compound & space group & case & method & remark & result \\
\hline
Li$_{3}$NiMnGaMo$_{2}$O$_{8}$ & C222, no. 21 & - & r2SCAN+U & - & formation enthalpy -1.97 eV atom⁻¹ \\
La$_{2}$MgPtSe$_{5}$ & Cc, no. 9 & - & r2SCAN+rVV10 & - & net magnetic moment μ 0.00 μB/atom \\
V$_{2}$O$_{5}$ & Cmm2, no. 35 & element: Li & DFT (r2SCAN) & - & computed electronic band gap with the voids filled by Li atoms 0.50 eV \\
HfTiSe$_{3}$ & R3m, no. 160 & - & r2SCAN+rVV10 & the magnetic order is undecided & net magnetic moment μ 0.29 μB/atom \\
SrPb$_{2}$ & P$\bar{3}$m1, no. 164 & - & r2SCAN+rVV10 & - & net magnetic moment μ 0.00 μB/atom \\
CuSbSe & Pmn21 & - & DFT (r2SCAN) & - & net magnetic moment μ 0.00 μB/atom \\
orthorhombic CsSnBr$_{3}$ & - & - & DFT (r2SCAN) & - & formation enthalpy -1.36 eV atom⁻¹ \\
WMo$_{2}$N & C2/m, no. 12 & - & DFT (r2SCAN) & - & density ρ 12.53 g/cm³; signed distance to the hull of all other phases (positive above) 98 meV per atom; E$_{coh}$ per atom 6.18 eV atom⁻¹; total DOS at the Fermi energy 0.50 per eV per atom \\
Al$_{3}$Si$_{4}$Sb$_{3}$ & P1, no. 1 & - & r2SCAN+rVV10 & - & net magnetic moment μ 0.00 μB/atom \\
Fe$_{5}$OsAl$_{2}$ & P$\bar{4}$m2, no. 115 & - & DFT (r2SCAN) & - & computed band gap 0.00 eV \\
ZnBeWMoN$_{4}$ & R3m, no. 160 & - & DFT (r2SCAN) & - & atomic volume 9.4 Å³/atom \\
V$_{6}$ZnIn & P4/mmm, no. 123 & - & DFT (r2SCAN) & - & formation enthalpy 0.00 eV atom⁻¹ \\